We ran DD-PBE0 on HSE06 geometries on a platinum-on-magnesium substitution (Pt_Mg) in MgO (Fm-3m) (charge -1, spin 1/2, about D4h symmetry, nucleus: Pt with 6 O at 2.24 to 2.45 Å, part of the defect and with the most spin) (remark: transition-metal guests' couplings missed their lab check; much of the isotropic part may be the PAW potential's error; the orbital term is left out, and may be large) and found that its isotropic ¹⁹⁵Pt hyperfine coupling a is -2777 MHz.